Relaxed structures from a DFT study of these cases:
- a Si dangling bond (backed by two C and one N) with As in place of the Si near the interface of nitrided SiO2 on 4H-SiC(11-20)
- a Si dangling bond (backed by two C and one N) near the interface of nitrided SiO2 on 4H-SiC(11-20)

They can include metastable forms and reference structures, such as a clean host or a free molecule. Learned potentials proposed many of the starting structures, and made any amorphous part.

A periodic cell (AsC68H3N12O60Si106, charge -1, net moment 1 μB), relaxed in r2SCAN:
250
Lattice="10.6618 0 0 0 10.0772 0 0.2082 1.0451 27.3764" pbc="T T T"
As 1.007 2.973 0.011
C 2.808 2.107 0.53
Si 2.632 0.177 0.61
Si 8.018 0.403 0.744
Si 9.952 5.405 0.692
Si 6.196 7.817 0.72
C 6.302 9.69 0.707
Si 6.285 2.852 0.787
N 0.892 4.747 0.808
Si 4.595 5.279 0.776
Si 0.925 7.856 0.781
N 7.862 2.147 0.924
N 6.221 4.606 0.906
N 4.623 7.035 0.905
N 9.991 7.159 0.9
N 1.004 9.616 0.863
C 8.936 4.669 2.128
C 3.62 9.653 2.134
Si 0.065 0.272 2.192
Si 5.371 0.267 2.203
C 5.341 2.149 2.243
Si 3.562 2.738 2.184
Si 8.941 2.764 2.192
C 3.578 4.638 2.21
Si 1.81 5.265 2.188
Si 7.17 5.281 2.205
C 1.871 7.156 2.225
C 7.198 7.169 2.161
Si 3.639 7.751 2.208
Si 8.971 7.808 2.187
C 8.953 9.692 2.165
C 10.637 2.087 2.252
Si 2.711 0.219 3.709
Si 8.067 0.259 3.733
C 2.687 2.116 3.725
Si 0.894 2.738 3.697
C 0.933 4.641 3.745
Si 9.825 5.28 3.72
Si 6.291 7.8 3.734
C 6.281 9.691 3.735
C 8.035 2.158 3.767
Si 6.259 2.766 3.765
C 6.277 4.661 3.765
Si 4.486 5.269 3.755
C 4.511 7.171 3.769
C 9.827 7.184 3.755
Si 0.957 7.795 3.756
C 0.941 9.676 3.752
Si 0.06 0.25 5.278
Si 5.387 0.241 5.271
C 0.051 2.14 5.304
C 5.366 2.135 5.297
Si 3.585 2.748 5.268
Si 8.938 2.759 5.287
C 3.598 4.638 5.291
C 8.936 4.652 5.277
Si 1.819 5.266 5.276
Si 7.161 5.282 5.287
C 1.837 7.165 5.295
C 7.171 7.178 5.281
Si 3.612 7.796 5.288
Si 8.947 7.804 5.282
C 3.609 9.684 5.271
C 8.943 9.692 5.282
C 2.709 2.133 6.829
C 8.042 2.139 6.837
Si 0.932 2.757 6.824
Si 6.264 2.76 6.821
C 0.938 4.647 6.83
C 6.269 4.65 6.831
Si 4.491 5.275 6.82
Si 9.827 5.28 6.812
C 4.5 7.173 6.832
C 9.832 7.175 6.826
Si 0.947 7.797 6.819
Si 6.276 7.8 6.811
C 0.943 9.685 6.834
C 6.274 9.688 6.818
Si 2.716 10.318 6.813
Si 8.053 10.323 6.815
Si 5.384 10.321 8.347
C 5.376 2.138 8.362
C 10.709 2.134 8.376
Si 3.599 2.759 8.362
Si 8.933 2.758 8.368
C 3.603 4.648 8.366
C 8.935 4.648 8.363
Si 1.826 5.278 8.356
Si 7.161 5.282 8.357
C 1.836 7.174 8.36
C 7.168 7.176 8.351
Si 3.611 7.799 8.362
Si 8.944 7.799 8.353
C 3.607 9.689 8.364
C 8.941 9.688 8.364
Si 10.718 10.318 8.37
C 2.708 2.136 9.919
C 8.039 2.136 9.917
Si 0.928 2.754 9.907
Si 6.262 2.763 9.89
C 0.936 4.644 9.902
C 6.27 4.652 9.902
Si 4.495 5.281 9.894
Si 9.821 5.275 9.896
C 4.508 7.178 9.907
C 9.837 7.171 9.893
Si 0.954 7.795 9.89
Si 6.284 7.801 9.882
C 0.945 9.685 9.929
C 6.276 9.689 9.884
Si 2.72 10.317 9.907
Si 8.054 10.319 9.898
C 5.379 2.149 11.428
C 8.921 4.641 11.449
C 3.616 4.658 11.438
Si 1.83 5.268 11.428
Si 7.149 5.286 11.435
C 1.847 7.176 11.42
C 7.176 7.183 11.418
Si 3.628 7.8 11.445
Si 8.964 7.8 11.423
C 8.938 9.692 11.446
Si 5.397 10.324 11.411
C 10.702 2.13 11.451
Si 8.917 2.747 11.462
Si 3.59 2.765 11.455
C 3.609 9.697 11.46
Si 10.716 10.31 11.475
C 2.663 2.145 13.044
C 8.016 2.127 13.046
Si 0.887 2.722 13.013
Si 6.248 2.772 12.98
C 0.929 4.627 12.98
C 6.263 4.662 13.019
Si 4.478 5.29 12.995
Si 9.842 5.284 12.956
C 4.552 7.173 13.016
C 9.887 7.171 12.961
Si 0.995 7.789 12.973
Si 6.318 7.798 12.973
C 6.291 9.693 12.954
Si 2.704 10.337 13.005
Si 8.069 10.299 13.01
C 0.95 9.678 13.084
N 2.012 7.107 14.245
N 10.573 2.007 14.333
N 5.222 2.144 14.262
N 3.49 4.627 14.317
N 7.321 7.14 14.278
Si 1.879 5.372 14.411
Si 8.935 7.818 14.436
N 9.008 9.58 14.354
Si 5.346 10.457 14.37
Si 8.988 2.766 14.539
Si 3.64 2.874 14.468
C 8.994 4.669 14.546
Si 7.238 5.381 14.463
Si 3.59 7.821 14.476
C 3.65 9.687 14.485
Si 10.597 10.331 14.565
H 3.139 10.041 15.39
O 6.35 10.12 15.582
O 0.914 5.156 15.733
H 8.409 2.275 15.809
O 6.462 4.932 15.812
O 9.639 7.111 15.752
Si 9.973 5.499 15.913
O 4.19 7.317 15.902
O 3.142 2.521 16
O 0.441 9.904 16.087
O 4.153 4.681 17.131
Si 5.737 5.047 17.231
Si 6.399 10.016 17.162
Si 3.333 3.32 17.415
O 9.525 5.048 17.405
Si 4.637 7.594 17.425
O 5.143 9.115 17.623
O 7.783 9.343 17.584
Si 0.532 9.985 17.719
O 6.41 1.411 17.779
O 5.835 6.561 17.775
O 0.38 1.456 18.13
O 1.899 3.582 18.084
O 6.404 3.996 18.254
O 1.964 9.461 18.267
O 3.412 7.342 18.448
O 4.217 2.501 18.51
O 10.085 9.151 18.575
Si 5.826 2.562 18.72
Si 0.944 2.669 19.021
Si 9.867 5.034 18.984
Si 8.528 9.284 19.01
O 0.416 6.076 19.285
Si 2.748 8.52 19.334
O 10.327 3.556 19.452
O 7.876 8.024 19.783
O 8.613 5.498 19.908
O 8.266 10.591 19.943
O 3.963 9.297 20.057
O 6.302 2.324 20.228
O 1.816 2.156 20.274
O 1.777 7.929 20.486
Si 0.645 6.81 20.718
Si 8.422 6.874 20.769
Si 7.209 1.204 20.971
O 9.889 7.43 21.213
Si 4.568 9.765 21.479
O 6.152 10.141 21.458
O 3.746 1.024 21.824
Si 2.361 1.837 21.751
O 1.018 5.721 21.855
O 7.458 6.637 22.03
O 8.063 1.965 22.117
O 1.18 0.99 22.475
O 4.31 8.572 22.534
O 2.691 3.167 22.61
O 9.705 4.102 22.639
O 7.021 4.226 22.921
Si 8.341 3.28 23.04
Si 0.198 5.158 23.143
Si 6.843 5.798 23.295
O 5.306 6.304 23.553
Si 4.938 7.879 23.854
O 10.179 6.354 23.962
O 6.389 8.533 24.065
Si 1.041 10.872 24.079
Si 2.375 3.418 24.187
O 1.276 4.585 24.178
O 10.154 10.746 24.445
O 1.932 9.615 24.516
O 8.588 2.794 24.568
O 7.697 5.983 24.663
O 1.672 2.097 24.807
O 3.701 3.727 25.036
O 8.889 8.259 25.024
O 7.574 10.525 24.987
Si 9.106 6.66 25.117
O 3.996 8.217 25.133
Si 8.901 1.341 25.204
Si 7.438 8.939 25.2
Si 2.848 9.181 25.782
Si 4.097 3.983 26.595
O 9.534 6.136 26.58
O 6.921 8.409 26.626
O 3.401 10.488 26.621
O 9.162 1.309 26.784
O 5.665 3.488 26.8
O 4.158 5.617 26.823
O 1.864 8.388 26.786
H 5.968 11.085 27.196

A periodic cell (AsC68H3N12O60Si106), relaxed in r2SCAN:
250
Lattice="10.6618 0 0 0 10.0772 0 0.2082 1.0451 27.3764" pbc="T T T"
As 0.826 2.825 0.393
Si 2.647 0.161 0.599
C 2.766 2.115 0.562
Si 8.017 0.405 0.727
Si 9.939 5.41 0.677
Si 6.196 7.82 0.71
C 6.304 9.694 0.701
Si 6.271 2.858 0.781
N 0.873 4.704 0.835
Si 4.587 5.288 0.774
Si 0.933 7.847 0.769
N 1.009 9.614 0.849
N 7.855 2.156 0.908
N 6.212 4.61 0.896
N 4.623 7.04 0.904
N 10 7.157 0.896
C 0.031 2.127 2.144
C 8.932 4.675 2.121
C 3.623 9.659 2.13
Si 0.075 0.238 2.173
Si 5.378 0.268 2.2
C 5.348 2.152 2.243
Si 3.579 2.749 2.198
Si 8.905 2.784 2.178
C 3.581 4.644 2.215
Si 1.818 5.273 2.196
Si 7.162 5.289 2.197
C 1.873 7.159 2.218
C 7.202 7.176 2.153
Si 3.645 7.754 2.208
Si 8.975 7.808 2.183
C 8.96 9.705 2.159
Si 2.72 0.222 3.71
Si 8.069 0.253 3.736
C 2.695 2.121 3.723
Si 0.923 2.758 3.712
C 0.934 4.648 3.742
Si 9.822 5.287 3.723
C 9.83 7.188 3.748
Si 6.296 7.803 3.733
C 0.939 9.69 3.74
C 6.287 9.695 3.729
C 8.063 2.156 3.752
Si 6.27 2.772 3.762
C 6.283 4.665 3.758
Si 4.492 5.277 3.759
C 4.516 7.177 3.765
Si 0.957 7.797 3.753
Si 0.061 0.245 5.282
Si 5.394 0.243 5.272
C 0.052 2.138 5.271
C 5.381 2.138 5.287
Si 3.599 2.754 5.272
Si 8.941 2.766 5.288
C 3.603 4.644 5.288
C 8.939 4.656 5.272
Si 1.826 5.276 5.281
Si 7.164 5.287 5.289
C 1.841 7.173 5.287
C 7.175 7.182 5.275
Si 3.619 7.8 5.29
Si 8.95 7.804 5.285
C 3.614 9.689 5.264
C 8.946 9.693 5.277
C 2.717 2.137 6.819
C 8.049 2.142 6.827
Si 0.94 2.76 6.814
Si 6.271 2.765 6.823
C 0.942 4.649 6.821
C 6.274 4.654 6.825
Si 4.496 5.28 6.824
Si 9.83 5.284 6.815
C 4.504 7.177 6.827
C 9.836 7.178 6.821
Si 0.951 7.8 6.821
Si 6.28 7.803 6.813
C 0.948 9.689 6.826
C 6.278 9.691 6.812
Si 2.723 10.32 6.814
Si 8.056 10.324 6.818
C 7.171 7.179 8.347
Si 5.389 10.324 8.349
C 5.381 2.141 8.355
C 10.715 2.137 8.357
Si 3.605 2.762 8.363
Si 8.938 2.762 8.367
C 3.607 4.651 8.361
C 8.94 4.651 8.357
Si 1.83 5.281 8.357
Si 7.165 5.285 8.359
C 1.84 7.176 8.353
Si 3.616 7.802 8.364
Si 8.948 7.801 8.355
C 3.611 9.692 8.358
C 8.945 9.69 8.358
Si 10.722 10.32 8.37
C 2.714 2.138 9.911
C 8.045 2.139 9.909
Si 0.934 2.757 9.902
Si 6.267 2.767 9.89
C 0.94 4.646 9.895
C 6.274 4.655 9.896
Si 4.5 5.284 9.895
Si 9.825 5.278 9.898
C 4.511 7.181 9.903
C 9.841 7.174 9.888
Si 0.957 7.798 9.89
Si 6.288 7.804 9.884
C 0.949 9.687 9.921
C 6.28 9.692 9.879
Si 2.725 10.319 9.908
Si 8.058 10.322 9.898
C 10.706 2.132 11.44
C 5.384 2.151 11.422
C 8.926 4.644 11.445
C 3.621 4.66 11.434
Si 1.834 5.271 11.427
Si 7.152 5.289 11.436
C 1.851 7.178 11.414
C 7.18 7.186 11.414
Si 3.632 7.802 11.447
Si 8.967 7.803 11.424
C 8.943 9.694 11.441
Si 5.401 10.326 11.412
Si 8.922 2.749 11.461
Si 3.594 2.768 11.455
C 3.613 9.699 11.454
Si 10.72 10.312 11.475
C 2.668 2.147 13.038
C 8.021 2.129 13.04
Si 0.893 2.724 13.009
Si 6.253 2.774 12.979
C 0.933 4.629 12.975
C 6.268 4.664 13.015
Si 4.483 5.293 12.996
Si 9.846 5.286 12.957
C 4.555 7.176 13.014
C 9.89 7.174 12.956
Si 0.998 7.792 12.972
Si 6.321 7.801 12.974
C 6.295 9.696 12.951
Si 2.708 10.34 13.004
Si 8.073 10.301 13.01
C 0.953 9.68 13.077
N 2.016 7.109 14.238
N 10.577 2.008 14.324
N 5.226 2.145 14.257
N 3.494 4.629 14.311
N 7.325 7.142 14.274
N 9.012 9.582 14.348
Si 1.883 5.373 14.41
Si 8.938 7.82 14.436
Si 5.35 10.459 14.371
Si 8.993 2.768 14.537
Si 3.644 2.876 14.469
C 8.999 4.671 14.545
Si 7.242 5.382 14.464
Si 3.592 7.824 14.479
C 3.653 9.69 14.482
Si 10.602 10.332 14.564
H 3.143 10.045 15.387
O 6.352 10.117 15.582
O 0.92 5.156 15.728
O 9.646 7.113 15.747
H 8.414 2.273 15.805
O 6.461 4.931 15.807
Si 9.98 5.502 15.916
O 4.185 7.32 15.906
O 3.144 2.522 15.996
O 0.444 9.899 16.081
O 4.154 4.682 17.127
Si 5.738 5.049 17.229
Si 6.398 10.015 17.163
Si 3.334 3.32 17.414
O 9.538 5.055 17.408
Si 4.638 7.595 17.43
O 5.14 9.118 17.625
O 7.78 9.336 17.586
Si 0.533 9.974 17.715
O 6.415 1.411 17.776
O 5.84 6.564 17.769
O 0.385 1.446 18.123
O 1.899 3.578 18.082
O 6.407 3.998 18.25
O 1.959 9.442 18.265
O 4.22 2.501 18.508
O 3.423 7.337 18.462
O 10.084 9.144 18.571
Si 5.829 2.563 18.715
Si 0.942 2.661 19.012
Si 9.872 5.023 18.988
Si 8.529 9.28 19.009
O 0.431 6.048 19.313
Si 2.745 8.512 19.339
O 10.321 3.539 19.447
O 7.887 8.021 19.791
O 8.615 5.49 19.908
O 8.266 10.587 19.943
O 3.945 9.316 20.061
O 6.305 2.327 20.225
O 1.812 2.151 20.272
O 1.783 7.915 20.499
Si 0.658 6.791 20.739
Si 8.43 6.865 20.768
Si 7.208 1.203 20.963
O 9.897 7.405 21.23
Si 4.561 9.779 21.476
O 6.147 10.145 21.458
Si 2.349 1.833 21.747
O 3.745 1.039 21.842
O 1.037 5.714 21.895
O 7.46 6.63 22.029
O 8.059 1.96 22.119
O 1.174 0.975 22.472
O 4.301 8.583 22.533
O 2.646 3.169 22.62
O 9.69 4.112 22.642
O 7.007 4.219 22.931
Si 8.331 3.277 23.034
Si 0.185 5.156 23.161
Si 6.838 5.795 23.286
O 5.302 6.305 23.55
Si 4.938 7.881 23.837
O 10.177 6.364 23.972
O 6.387 8.538 24.057
Si 1.025 10.847 24.069
Si 2.321 3.395 24.189
O 1.213 4.551 24.244
O 10.138 10.722 24.44
O 1.916 9.592 24.518
O 8.586 2.792 24.566
O 7.686 5.985 24.663
O 1.652 2.064 24.82
O 8.884 8.263 25.036
O 7.562 10.529 25.015
O 3.612 3.745 25.079
Si 9.092 6.663 25.109
O 4.003 8.212 25.131
Si 8.897 1.339 25.194
Si 7.43 8.94 25.195
Si 2.851 9.169 25.766
Si 4.065 3.991 26.607
O 9.522 6.135 26.578
O 6.91 8.402 26.622
O 3.402 10.482 26.613
O 9.174 1.325 26.781
O 5.616 3.476 26.819
O 4.119 5.618 26.839
O 1.88 8.374 26.789
H 5.974 11.087 27.187

A periodic cell (AsC68H3N12O60Si106, charge +1, net moment 1 μB), relaxed in HSE06:
250
Lattice="10.6618 0 0 0 10.0772 0 0.2082 1.0451 27.3764" pbc="T T T"
Si 2.643 0.124 0.611
C 2.76 2.112 0.565
As 0.936 2.853 0.606
Si 8.014 0.405 0.732
Si 9.911 5.403 0.687
Si 6.2 7.817 0.723
C 6.303 9.693 0.712
Si 6.263 2.86 0.796
Si 4.594 5.293 0.792
Si 0.936 7.833 0.774
N 7.843 2.157 0.927
N 6.208 4.606 0.913
N 0.872 4.674 0.86
N 4.628 7.037 0.926
N 10.008 7.136 0.914
N 1.006 9.601 0.862
C 0.015 2.113 2.149
C 8.928 4.67 2.133
C 3.621 9.658 2.139
Si 0.07 0.203 2.186
Si 5.38 0.26 2.211
Si 3.596 2.763 2.243
Si 8.872 2.788 2.196
C 3.583 4.646 2.23
Si 1.835 5.289 2.235
Si 7.155 5.29 2.214
C 1.876 7.159 2.227
C 7.205 7.173 2.164
Si 3.653 7.75 2.223
Si 8.976 7.798 2.198
C 8.958 9.7 2.163
C 5.342 2.145 2.25
Si 2.72 0.216 3.722
Si 8.065 0.246 3.746
C 2.69 2.118 3.73
C 0.931 4.648 3.748
Si 9.815 5.289 3.738
Si 6.299 7.8 3.745
C 0.938 9.689 3.747
C 6.285 9.693 3.734
C 8.059 2.151 3.76
Si 0.935 2.77 3.757
Si 6.265 2.771 3.778
C 6.283 4.662 3.767
Si 4.498 5.281 3.78
C 4.518 7.178 3.776
C 9.831 7.186 3.756
Si 0.956 7.793 3.766
Si 0.056 0.238 5.293
Si 5.393 0.24 5.282
C 0.043 2.134 5.271
C 5.377 2.135 5.291
Si 3.601 2.755 5.292
Si 8.931 2.767 5.301
C 3.601 4.643 5.293
C 8.937 4.654 5.275
Si 1.829 5.28 5.299
Si 7.163 5.288 5.302
C 1.842 7.174 5.289
C 7.175 7.18 5.279
Si 3.62 7.8 5.302
Si 8.948 7.802 5.296
C 3.612 9.689 5.266
C 8.943 9.691 5.279
C 2.712 2.134 6.819
C 8.044 2.139 6.827
Si 0.94 2.761 6.825
Si 6.268 2.764 6.831
C 0.939 4.647 6.82
C 6.272 4.652 6.826
Si 4.496 5.281 6.834
Si 9.828 5.284 6.824
C 4.504 7.176 6.829
C 9.836 7.177 6.82
Si 0.949 7.799 6.828
Si 6.28 7.802 6.82
C 0.945 9.688 6.825
C 6.276 9.69 6.812
Si 2.72 10.318 6.821
Si 8.052 10.322 6.825
C 1.84 7.174 8.348
C 7.172 7.177 8.342
C 5.377 2.139 8.35
C 10.71 2.134 8.35
Si 3.603 2.761 8.369
Si 8.934 2.76 8.37
C 3.604 4.649 8.357
C 8.937 4.649 8.353
Si 1.83 5.281 8.362
Si 7.164 5.285 8.363
Si 3.614 7.801 8.368
Si 8.946 7.799 8.358
C 3.609 9.69 8.354
C 8.943 9.689 8.354
Si 5.385 10.322 8.352
Si 10.718 10.318 8.374
C 2.709 2.136 9.905
C 8.04 2.137 9.901
Si 0.931 2.755 9.899
Si 6.265 2.765 9.888
C 0.937 4.644 9.886
C 6.272 4.653 9.889
Si 4.499 5.283 9.895
Si 9.823 5.277 9.897
C 4.511 7.179 9.896
C 9.841 7.171 9.879
Si 0.955 7.796 9.887
Si 6.287 7.803 9.881
C 0.947 9.686 9.914
C 6.278 9.69 9.873
Si 2.722 10.318 9.906
Si 8.055 10.32 9.897
C 5.379 2.149 11.41
C 10.701 2.129 11.426
C 8.922 4.641 11.434
C 3.618 4.658 11.422
Si 1.833 5.269 11.421
Si 7.151 5.288 11.431
C 1.852 7.175 11.399
C 7.18 7.183 11.401
Si 3.632 7.8 11.443
Si 8.966 7.801 11.416
C 3.612 9.697 11.443
C 8.941 9.693 11.429
Si 5.399 10.325 11.408
Si 8.918 2.747 11.456
Si 3.591 2.766 11.451
Si 10.717 10.309 11.471
Si 9.844 5.285 12.945
C 9.893 7.171 12.937
C 6.296 9.694 12.94
C 2.664 2.146 13.024
C 8.018 2.128 13.025
Si 0.888 2.721 12.996
Si 6.249 2.772 12.967
C 0.929 4.625 12.957
C 6.265 4.662 13.001
Si 4.481 5.291 12.985
C 4.556 7.174 13.001
Si 0.998 7.79 12.956
Si 6.322 7.799 12.961
Si 2.706 10.339 12.992
Si 8.072 10.3 13
C 0.952 9.678 13.063
N 5.219 2.142 14.233
N 2.018 7.105 14.211
N 7.33 7.138 14.249
N 10.571 2.003 14.3
N 3.488 4.626 14.289
N 9.013 9.578 14.328
Si 1.881 5.374 14.389
Si 7.244 5.383 14.449
Si 8.939 7.817 14.414
Si 5.346 10.459 14.358
Si 8.993 2.769 14.519
Si 3.642 2.876 14.455
C 8.999 4.671 14.528
Si 3.588 7.824 14.464
C 3.65 9.689 14.463
Si 10.598 10.331 14.552
H 3.141 10.045 15.368
O 6.339 10.122 15.574
O 0.917 5.162 15.702
O 9.646 7.114 15.72
H 8.416 2.273 15.786
O 6.461 4.942 15.789
Si 9.982 5.508 15.897
O 4.165 7.326 15.894
O 3.15 2.528 15.982
O 0.44 9.908 16.069
O 4.156 4.683 17.105
Si 5.735 5.055 17.209
Si 6.378 10.017 17.157
Si 3.338 3.325 17.4
O 9.551 5.076 17.393
Si 4.625 7.596 17.416
O 5.116 9.122 17.606
O 7.746 9.328 17.596
O 5.829 6.569 17.746
Si 0.528 9.972 17.704
O 6.405 1.412 17.767
O 0.408 1.441 18.117
O 1.906 3.574 18.073
O 6.408 4.004 18.224
O 1.938 9.414 18.265
O 4.224 2.513 18.494
O 3.421 7.33 18.457
O 10.062 9.161 18.55
Si 5.83 2.574 18.697
Si 0.943 2.665 19
Si 9.874 5.024 18.973
Si 8.515 9.288 19.005
O 0.44 6.027 19.325
Si 2.736 8.495 19.336
O 10.312 3.534 19.415
O 7.901 8.029 19.805
O 8.619 5.494 19.891
O 8.255 10.592 19.941
O 3.929 9.304 20.062
O 6.307 2.345 20.207
O 1.791 2.174 20.283
O 1.788 7.891 20.503
Si 0.665 6.771 20.746
Si 8.439 6.86 20.76
Si 7.197 1.217 20.948
O 9.905 7.378 21.241
O 6.129 10.17 21.446
Si 4.551 9.786 21.463
Si 2.339 1.839 21.743
O 3.722 1.035 21.835
O 1.042 5.703 21.914
O 7.471 6.619 22.025
O 8.044 1.97 22.113
O 1.166 0.992 22.488
O 4.312 8.6 22.539
O 2.651 3.164 22.63
O 9.678 4.119 22.665
O 6.999 4.221 22.949
Si 8.318 3.276 23.031
Si 0.182 5.153 23.169
Si 6.844 5.8 23.28
O 5.312 6.317 23.554
Si 4.944 7.891 23.832
O 10.196 6.363 23.997
O 6.393 8.54 24.077
Si 1.022 10.854 24.077
Si 2.314 3.39 24.187
O 1.197 4.534 24.262
O 1.903 9.596 24.535
O 10.141 10.724 24.467
O 8.571 2.779 24.562
O 7.693 5.989 24.662
O 1.655 2.064 24.839
O 3.597 3.752 25.093
Si 9.097 6.655 25.113
O 4.003 8.217 25.129
O 8.888 8.253 25.079
O 7.567 10.517 25.062
Si 8.893 1.339 25.2
Si 7.433 8.928 25.215
Si 2.847 9.161 25.761
Si 4.075 4.012 26.596
O 9.537 6.11 26.587
O 6.907 8.395 26.642
O 3.394 10.471 26.628
O 9.176 1.363 26.791
O 5.603 3.476 26.839
O 1.887 8.366 26.8
O 4.109 5.623 26.866
H 5.975 11.079 27.195
